Calculated properties

Crystal  Case  Functional  Remark  net growth per cycle of platinum at a deposition temperature of 400 °C [atoms/nm²]
thermal ALD of Pt on Pt(111) from Pt(CH3)2(CO)2, then H2O  doses: 10 Pa for 2 s then 100 Pa for 10 s, with 5 s purges  a mean-field microkinetic model on optB88-vdW//rev-vdW-DF2 (worse than guessing on published processes)  this model missed its lab check; the model has no sink for the precursor's carbon, so any that stays limits growth; saturation is unsure, as dense layers rebuild the surface; self-limited growth  5.2